| Compound | Space group | Method | Result |
|---|---|---|---|
| hexagonal Ga3HfSc5 | P6_3/mcm, No. 193 | DFT (r2SCAN) | product of resistivity and electron mean free path along the least favourable axis 36.5 ×10⁻¹⁶ Ω m²; transport spin polarization 9 % |
| triclinic As2Pd13 | P-1, No. 2 | DFT (r2SCAN) | product of resistivity and electron mean free path along the least favourable axis 17.5 ×10⁻¹⁶ Ω m² |
| tetragonal AlCu3 | P4/mmm, No. 123 | DFT (r2SCAN) | product of resistivity and electron mean free path along the least favourable axis 7.30 ×10⁻¹⁶ Ω m² |
| tetragonal AsHfRh5 | P4/mmm, No. 123 | DFT (r2SCAN) | product of resistivity and electron mean free path along the least favourable axis 13.1 ×10⁻¹⁶ Ω m² |